Formula & Space group & Case & Theory & Remark & Result & experiment \\
\hline
Cs2PbSnBr2Cl4 & I4/mmm & - & r²SCAN & - & lattice constant a 7.942 Å; c lattice constant 11.79 Å; theoretical density 3.988 g/cm³; mean nearest-neighbor separation 3.051 Å & - \\
ZrSi3O8 & Cmmm & - & DFT-LDA & - & Debye characteristic temperature from elastic data 928.0 K & - \\
Sr2RuNbO6 & P4/mmm & -2% uniaxial strain along [001] & SevenNet-0 (machine-learned potential) & - & strain-induced change in total energy 3.214 meV/atom; uniaxial tensile stress (negative in compression) -3.964 GPa & - \\
CaPbHfTiO6 & Pm & at 12 GPa & HSE & doubtful: the cells may differ in a second way, such as a distortion that only some of them made, so their differences needn't come from the stated change & calculated E_g^dir 4.132 eV & - \\
barium selenide BaSe & P63/mmc & at 0.5 GPa, starting from the wurtzite structure & HSEsol & - & calculated bandgap energy 3.03 eV & BaSe (NaCl type, Fm-3m) at ambient pressure: band gap 3.42 eV (single crystal, 2 K, indirect, X conduction band to Gamma valence band) \\
zirconium sulfide ZrS2 & P42/nmc & - & GGA-PBE & - & lowest zone-center optical phonon frequency (negative if imaginary) -64.30 cm⁻¹ & - \\
KSbN2O8 & R-3 & - & PET-OMat-S (machine-learned potential) & - & volume per atom 12.3 Å^3/atom & - \\
Ge2Sb4Se3Te5 & R3m & - & DFT-LDA & doubtful: it includes the strain energy of another functional's geometry & formation enthalpy -0.13 eV atom⁻¹ & - \\